DFT results

1. monoclinic CoAl2Si2 in C2/m, No. 12: r²SCAN, with independent particles imaginary part of the film's refractive index at 193 nm 2.88, film refractive index at 193 nm 1.20, thickness giving an optical density (OD) of 3 at a wavelength of 193 nm 38 nm
2. hexagonal La2Si3O9 in P63/m, No. 176: r²SCAN0 theoretical bandgap 7.2 eV
3. (10-10)-oriented hexagonal LaAg2Zn3 surface in P6/mmm, No. 191: DFT (r2SCAN) surface formation energy 1.0 J/m^2
4. monoclinic Ga2S3 in Cc, No. 9: DFT (r2SCAN) lattice thermal conductivity along the most conductive direction at 300 K (BTE, r2SCAN) 10.66 W/(m K)